First-principles data

With DFT (r2SCAN), we obtain for the tetragonal Ga$_2$GeS(1 1 0) surface [I-42d] a surface formation energy of 0.7 J m⁻².
Calculations on cubic titanium iron cobalt germanide (TiFe$_3$Co$_8$Ge$_4$) [Pm-3m] with DFT (r2SCAN) yield a bulk modulus B$_0$ of 207 GPa.
Calculations on triclinic K$_{12}$Mg$_{11}$AlTe$_{12}$SCl$_{11}$ [P1] with hybrid DFT (HSE06) yield a theoretical E$_g$^SOC of 3.27 eV.
Calculations on K2MgSiS4 [C2] with r²SCAN+rVV10 yield an atomic volume of 26 Å³/atom.
With DFT (r2SCAN), we obtain for orthorhombic intermetallic Co$_4$Ni$_5$Zn [Cmmm] a net magnetic moment μ of 1.0 μB/atom.
With DFT (PBEsol), we obtain for triclinic beryllium aluminum carbide (BeAl$_2$C$_2$) [P1] an atomic volume of 10 Å³/atom.
With DFT (r2SCAN), we obtain for the (0001) surface of rhombohedral cesium rubidium tin oxide (CsRbSn$_2$O$_3$) [R-3m] an ionization potential of 2.7 eV.
With r²SCAN+rVV10, we obtain for orthorhombic sodium radium bismuth telluride (NaRaBiTe$_3$) [Cmcm] a bulk modulus B$_0$ of 33 GPa.
With DFT (r2SCAN), we obtain for monoclinic copper tungsten molybdenum oxide (Cu$_2$WMoO$_8$) [C2/m] (remark: the magnetic order is undecided) a net magnetic moment μ of 0.2 μB/atom.
With hybrid DFT (HSE06), we obtain for SrBeI4 [I41/amd] a theoretical VBM–CBM gap of 4.7 eV.
Calculations on trigonal sodium yttrium zirconium nitride (Na$_2$Y$_2$Zr$_2$N$_5$) [P-3m1] with r²SCAN+rVV10 yield a ΔE$_f$ of -1.6 eV per atom.
Calculations on cubic PtSbTe [P2$_1$3] with r²SCAN+rVV10 yield a bulk modulus B$_0$ of 106 GPa.
Calculations on orthorhombic CoSbSe [Pbca] with r²SCAN+rVV10 yield a shear elastic modulus of 84 GPa and a Young's modulus E of 203 GPa.
With DFT (r2SCAN), we obtain for the (10-3) surface of MnFe3Ga [P21/m] an electron work function of 4.4 eV.
With DFT-LDA, we obtain for ScZr17Cu6Ga2Si28S3 [Amm2] a density of 5.55 g cm⁻³, an energy relative to competing phases of 18 meV/atom and a total density of states (TDOS) at E$_F$ of 0.22 per eV per atom.
With DFT (r2SCAN), we obtain for the tetragonal copper metavanadate(1 0 0) surface [I-42d] (remark: may be polar) a surface formation energy of 0.9 J m⁻².
Calculations on the corundum-type titanium(III) oxide(0001) surface with DFT (PBEsol) yield a surface formation energy of 1.8 J m⁻².
Calculations on orthorhombic magnesium beryllium fluoride (MgBeF$_4$) [Cmcm] with DFT (r2SCAN) yield a net magnetic moment μ of 0.0 μB/atom.
Calculations on triclinic BaLa$_3$Ru$_7$IrB$_8$ [P-1] with DFT (r2SCAN) yield a Young's modulus E of 157 GPa.
Calculations on TaMo2C3 [P63/mmc] with DFT (PBEsol) yield a net magnetic moment μ of 0.0 μB/atom.
With DFT (r2SCAN), we obtain for BaLa9Ge2S8 [P4/nmm] an atomic volume of 27 Å³/atom.
Calculations on monoclinic platinum copper silicide (PtCuSi$_2$) [P2$_1$/m] with DFT (r2SCAN) yield a bulk modulus B$_0$ of 154 GPa.
With r²SCAN+rVV10, we obtain for the (1 0 3) surface of tetragonal magnesium aluminum selenide (MgAl$_2$Se$_4$) [I-4] a surface formation energy of 0.8 J m⁻².
With RPBE, we obtain for the (1 1 0) surface of cubic calcium hafnium sulfide (Ca$_6$HfS$_8$) [Fm-3m] an energy of hydrogen adsorption with the revised Perdew–Burke–Ernzerhof (RPBE) functional of 1.32 eV.